Al2SbAs (P-4m2) by PBE0@PBE → computed energy band gap 1.88 eV
strontium cadmium tin hydride (SrCdSnH₂) (P3m1), (112̄0) surface, 7.1 Å film by HSE06 → computed energy band gap 1.08 eV
BiSbTe₃ (P2₁/m), sheet, 2 layers by HSE06@PBE → computed energy band gap 0.71 eV
AlBN2, (11-20) film, about 7 Å thick ({110} on the underlying cubic axes), with Sc for the outermost Al by optB88-vdW (remark: doubtful) → computed energy band gap 1.45 eV
CuAsN₂ (110) surface (I4̄2d), 6.4 Å film by LDA → computed energy band gap 0.00 eV
sodium tantalum niobium oxide (Na₂TaNbO₆) (P4/m) by WC → computed energy band gap 1.95 eV
PtBiTe (P213) by optB88-vdW → computed energy band gap 0.00 eV [experiment: PtBiTe (pyrite type): band gap = 0 eV (a metal, no gap)]
chalcopyrite AgInS₂ (110) surface (I4̄2d), 8.2 Å film by PBE → computed energy band gap 1.27 eV [experiment: bulk AgInS2 (chalcopyrite, I-42d): band gap = 1.87 eV (300 K)]